First-principles data

When a Si_O center in BaWO4 (C2/c, No. 15) (1 in 16) is calculated with r²SCAN, the substitution energy E_sub is 7.59 eV.

When a neutral Vac_Zn center (site 4 of 4) in Hf3CuZn8 (Cm, No. 8) (36-atom cell, from the pure elements) is calculated with AM05 (remark: doubtful: it includes the strain energy of another functional's geometry), the formation enthalpy is 1.53 eV.

When a Ge_O center (site 3 of 8) in Cu2Nb8O21 (C2/m, No. 12) (1 in 21) is calculated with HSE06, the a-axis length is 11.06 Å, the cell length b is 6.413 Å, the length of lattice vector c is 10.12 Å and the ΔV_atom/V_atom is 4.337 %.

When a Ga_Si center (site 1 of 4) in TiSi2C3 (Cm, No. 8) (1 in 16) is calculated with PBEsol, the substitution energy E_sub is 2.37 eV.

When BaSrHfS4 (P2_1/m, No. 11) is calculated with PBEsol, the enthalpy of formation is -1.87 eV atom⁻¹.

We ran r²SCAN+SOC on Heusler HfCu2Al (Fm-3m, No. 225) and found that its D(E) averaged from about 0.4 eV below to about 0.4 eV above E_F is 0.284 states/eV per atom.

When SrAuF4 (I4/mcm) is calculated with optB88-vdW, the D(E) averaged from about 0.4 eV below to about 0.4 eV above E_F is 0.444 states/eV per atom.

When the (101) surface of Ra2TeH2 (I4/mmm) (4.2 Å film) is calculated with HSEsol, the valence band maximum below the vacuum level is 3.68 eV.

We ran PBEsol+DMFT on a N_C center in GdCoC (P4_2/mmc, No. 131) (1 in 8) and found that its largest lasting magnetic moment of any d shell in the paramagnetic regime is 0.677 μ_B and its maximum equal-time d-shell moment is 1.563 μ_B.

We ran r²SCAN on a (100)-oriented surface of MgNiSn2 (Cmmm, No. 65) (6.9 Å film) and found that its average nearest-neighbor distance ⟨d_NN⟩ is 2.628 Å, its z_max − z_min of the slab's atomic positions is 4.779 Å and its closest atom–atom distance is 2.602 Å.

When a (010)-oriented surface of Cr2O3 (Immm, No. 71) (5.8 Å film) is calculated with rigid-ion Morse (force field) (remark: not the ground state), the surface energy is 2.72 J/m2.

We ran HSE06 on a neutral As-on-In antisite (site 2 of 4) in In2PAs (Cm) (32-atom cell) and found that its calculated widest band gap in the vicinity of the Fermi level is 0.517 eV and its calculated energy gap between occupied and unoccupied states is 0.517 eV.